Simulation summary

formula	space group	case	theory	result
Li₅PS₄Cl₂	Amm2	ε_[010] = +0.75%, uniaxial	LDA	electron effective mass m* 1.18 m₀
Al₃Co₃MoTi	R3̄m	-	SCAN	magnetic moment 0.60 μB per atom